Computed values

DFT-PBEsol gives NbW (No. 221) (remark: without LO-TO splitting) an ω$_{max}$(Γ) of 237 cm⁻¹.